Calculated properties

r²SCAN+SOC run on Ga2 In1 Ru1 Sc4 in #166, point defect Zr_{Sc} (14-fold site), 1 out of 16 finished: D(E) averaged from about 0.4 eV below to about 0.4 eV above E_F = 0.434 states/eV per atom
SOGGA run on Mo1 V6 W1 in #38, neutral point defect H_{i}, 32-site supercell finished: D(E) averaged from about 0.4 eV below to about 0.4 eV above E_F = 1.196 states/eV per atom
OFR2 run on Ir4 Mg3 Ta1 in #123, neutral point defect Mg_{Ta}, 32-site supercell finished: D(E) averaged from about 0.4 eV below to about 0.4 eV above E_F = 0.365 states/eV per atom
r²SCAN+rVV10 run on Mo1 S8 Ti2 W1 in #44, neutral point defect W_{Ti}, 24-site supercell (remark: doubtful: the average over energy may be far from the value at the Fermi level itself, and can even change the other way) finished: D(E) averaged from about 0.4 eV below to about 0.4 eV above E_F = 0.315 states/eV per atom
HSE06 run on CaAuGa6 in P4/mmm finished: D(E) averaged from about 0.4 eV below to about 0.4 eV above E_F = 0.248 states/eV per atom
HSE03 run on Al1 Pt3 in #140, point defect Ga_{Al}, 1 out of 8 finished: D(E) averaged from about 0.4 eV below to about 0.4 eV above E_F = 0.423 states/eV per atom
PBEsol run on ThOs2 in Fd-3m, Fe substituting for Os, 1 in 16 finished: D(E) averaged from about 0.4 eV below to about 0.4 eV above E_F = 0.995 states/eV per atom, electron spin polarization in an energy window around E_F = -3.52 %, net magnetic moment of the simulation cell (spin only) = 1.671 Bohr magnetons, largest local magnetic moment (spin contribution) = 1.965 Bohr magnetons
r²SCAN run on As2 Hf6 N10 Sc9 in #8, closely spaced impurity pair finished: D(E) averaged from about 0.4 eV below to about 0.4 eV above E_F = 0.323 states/eV per atom
r²SCAN+SOC run on Al1 In1 Ir2 Rh2 Zn2 in #111 (remark: doubtful) finished: D(E) averaged from about 0.4 eV below to about 0.4 eV above E_F = 0.307 states/eV per atom
r²SCAN run on L12 titanium trialuminide, point defect Pt_{Ti}, 1 out of 8 finished: D(E) averaged from about 0.4 eV below to about 0.4 eV above E_F = 0.442 states/eV per atom
HSE06 run on Pd4Ni2Ge2Si in Amm2, Zn substituting for Pd (site 1 of 3), 1 in 16 finished: D(E) averaged from about 0.4 eV below to about 0.4 eV above E_F = 0.147 states/eV per atom
r²SCAN+SOC run on Ir1 Nb1 Sr1 in #129, point defect Zr_{Nb}, 1 out of 8 finished: D(E) averaged from about 0.4 eV below to about 0.4 eV above E_F = 0.774 states/eV per atom